Q: What does DFT-r2SCAN give for Sr2PtO4 in Pbam, orthorhombic?
A: The total magnetic moment per atom is 0.00 μB per atom.

Task: estimate the RPBE result for the (110) surface of AuAl in P4/nmm (slab: large).
Answer: DFT (RPBE) adsorption energy for O* 0.29 eV